First-principles data

1. amorphous InGaZnO4, O atom (bonded to 3 In and 1 Ga; to 2 In and 1 Ga without the defect; 3.15 Å from the defect) at interstitial H (charge -1; as H on metal; nearest metals Zn at 1.8 Å, In at 1.8 Å, In at 2.6 Å, In at 3.2 Å and Ga at 3.3 Å): HSE06 on r2SCAN geometries (remark: such values missed their lab check; a learned potential made the glass; usually not the lowest form at this charge; includes a lasting rearrangement of the glass) C_Q(¹⁷O) 2.82 MHz